{"compound": "amorphous mixed oxide of indium, gallium and zinc in the atomic proportions 1:2:1", "system": "In atom (neighbours O at 2.05, 2.07, 2.07 and 2.14 Å; nearest metal Zn at 3.00 Å; 3.61 Å from the defect) at an O vacancy holding one H (charge 0; as H on metal; the missing O was bonded to 1 In and 2 Ga; nearest metals Ga at 1.8 Å, Ga at 2.3 Å, Ga at 3.1 Å, In at 3.4 Å and Ga at 3.5 Å)", "method": "LAK on r2SCAN geometries", "remark": "not checked against measurements; a learned potential made the glass; the isotropic part lacks core polarization; this form is never the stable one in HSE06", "isotropic ¹¹⁵In hyperfine coupling [MHz]": 31.8, "principal ¹¹⁵In hyperfine value (smallest in size) [MHz]": 31.0, "principal ¹¹⁵In hyperfine value (middle in size) [MHz]": 31.3, "principal ¹¹⁵In hyperfine value (largest in size) [MHz]": 33.0}
{"compound": "a-InZnO (In:Zn = 2:1)", "system": "In atom (neighbours O at 2.14, 2.14, 2.21, 2.23, 2.26 and 2.29 Å; nearest metal Zn at 3.02 Å; 4.92 Å from the defect) at an O vacancy with one H 3.3 Å away (charge 0; as H on metal; the missing O was bonded to 1 In and 2 Zn; the metals nearest to the vacant site are In at 2.0 Å, In at 2.0 Å, In at 2.6 Å, In at 2.7 Å and In at 3.8 Å)", "method": "HSE06 on r2SCAN geometries", "remark": "not checked against measurements; a learned potential made the glass; it may ionize in a larger cell; this method's Ga and In couplings were 30 to 70% too small in two measured radicals; the isotropic part lacks core polarization; this form is never the stable one in HSE06", "isotropic ¹¹⁵In hyperfine coupling [MHz]": 90.0, "principal ¹¹⁵In hyperfine value (smallest in size) [MHz]": 87.0, "principal ¹¹⁵In hyperfine value (middle in size) [MHz]": 87.0, "principal ¹¹⁵In hyperfine value (largest in size) [MHz]": 96.0}
{"compound": "amorphous In-Ga-Zn oxide (In:Ga:Zn = 3:1:1)", "system": "In atom (neighbours O at 2.11, 2.12, 2.15 and 2.16 Å; nearest metal Zn at 3.27 Å; 2.12 Å from the defect) with the most spin in its sphere at an O vacancy holding one H (charge 0; as H on metal; the missing O was bonded to 3 In; nearest metals In at 2.0 Å, In at 2.1 Å, In at 2.1 Å, Ga at 3.5 Å and In at 3.8 Å)", "method": "HSE06 on r2SCAN geometries", "remark": "not checked against measurements; a learned potential made the glass; it may ionize in a larger cell; this method's Ga and In couplings were 30 to 70% too small in two measured radicals; the isotropic part lacks core polarization; this form is never the stable one in HSE06", "isotropic ¹¹⁵In hyperfine coupling [MHz]": 5025, "principal ¹¹⁵In hyperfine value (smallest in size) [MHz]": 4947, "principal ¹¹⁵In hyperfine value (middle in size) [MHz]": 4956, "principal ¹¹⁵In hyperfine value (largest in size) [MHz]": 5172}
{"compound": "a-InZnO (In:Zn = 5:1)", "system": "In atom (neighbours O at 2.05, 2.18, 2.18, 2.18 and 2.41 Å; nearest metal Zn at 3.18 Å; 6.72 Å from the defect) at an O vacancy holding one H (charge 0; as H on metal; the missing O was bonded to 3 In; nearest metals In at 2.1 Å, In at 2.1 Å, In at 2.2 Å, In at 3.1 Å and Zn at 3.5 Å)", "method": "HSE06 on r2SCAN geometries", "remark": "not checked against measurements; a learned potential made the glass; the structure isn't a minimum in HSE06; it may ionize in a larger cell; this method's Ga and In couplings were 30 to 70% too small in two measured radicals; the isotropic part lacks core polarization; this form is never the stable one in HSE06", "isotropic ¹¹⁵In hyperfine coupling [MHz]": 138, "principal ¹¹⁵In hyperfine value (smallest in size) [MHz]": 135, "principal ¹¹⁵In hyperfine value (middle in size) [MHz]": 135, "principal ¹¹⁵In hyperfine value (largest in size) [MHz]": 142}
{"compound": "amorphous InGaZnO4 of low density (5.24 g/cm³)", "system": "In atom (neighbours O at 2.04, 2.11, 2.16 and 2.51 Å; nearest metal Zn at 3.05 Å; 1.94 Å from the defect) with the most spin in its sphere at an O vacancy with one H 4.1 Å away (charge 0; as H on metal; the missing O was bonded to 2 In and 1 Zn; the metals nearest to the vacant site are In at 1.8 Å, In at 1.9 Å, Zn at 2.2 Å, Zn at 2.5 Å and In at 3.5 Å)", "method": "HSE06 on r2SCAN geometries", "remark": "not checked against measurements; a learned potential made the glass; this method's Ga and In couplings were 30 to 70% too small in two measured radicals; the isotropic part lacks core polarization; this form is never the stable one in HSE06", "isotropic ¹¹⁵In hyperfine coupling [MHz]": 2823, "principal ¹¹⁵In hyperfine value (smallest in size) [MHz]": 2742, "principal ¹¹⁵In hyperfine value (middle in size) [MHz]": 2746, "principal ¹¹⁵In hyperfine value (largest in size) [MHz]": 2981}